| Compound | Theory | Remark | 0 K thermochemical limit for the reaction [eV] |
|---|---|---|---|
| polar dissociation of an isolated WCl₅(NCO) molecule to WCl₅⁺ and NCO⁻ by electron impact | PBE0-D3(BJ)//ωB97X-D3(BJ) | not checked against measurements | 7.84 |